Formula & Symmetry & System & Theory & Result \\
\hline
ordered Ge0.5Si0.5O2 & P-421m, no. 113 & (001) surface, slab thickness = 11.1 Å & DFT (LDA) & mean nearest-neighbour distance 1.785 Å; height difference between the highest and lowest nuclei in the film 9.884 Å; minimum interatomic distance 1.738 Å \\
SnPb3I8 & P2/m, no. 10 & free-standing 2D crystal, 1 layer thick & PBE+D3(BJ) & mean nearest-neighbour distance 3.224 Å; thickness between the outermost atoms 3.830 Å; lattice parameter along the a axis 4.533 Å; b 15.68 Å \\
rhombohedral germanium(II) selenide & R3m, no. 160 & free-standing 2D crystal, 5 layers thick & rev-vdW-DF2 & mean nearest-neighbour distance 2.597 Å; thickness between the outermost atoms 16.25 Å; mean layer spacing 3.721 Å \\
WC-type niobium(III) nitride & - & (11-20) surface, slab thickness = 13.3 Å & DFT-PBE & mean nearest-neighbour distance 2.184 Å; height difference between the highest and lowest nuclei in the film 11.65 Å; minimum interatomic distance 2.058 Å \\